Calculated properties

The band of the N-C stretch of CH2 bonded to C and N (mixed with the C-C stretch of CH3 bonded to C; the lower in wavenumber of 2 such; one mode per cell) at the reacting site after the step O-H* + Hf(NEtMe)4 → O-Hf(NEtMe)3* + HNEtMe on (101)-oriented alpha-cristobalite SiO2 with 4.9 Q3 Si-OH surface sites per nm² (1.6 nm² cell) was studied in r2SCAN+rVV10 (remark: the product may have lower forms), where its mean internuclear distance r of the bonds taking part in the stretch equals 1.479 Å, its Cartesian interatomic force constant along the bond equals 16.2 eV/Å² and its proportion of the band due to the named motion equals 41 %.